First-principles data

We ran r²SCAN+rVV10 and r²SCAN on KTbS₂ (R3̄m) and found that its ν of the strongest IR band is 184 cm-1, its band strength A of the most intense IR absorption is 1118 km/mol, its total integrated IR intensity is 1421 km/mol and its highest polar longitudinal optical phonon frequency is 302 cm-1.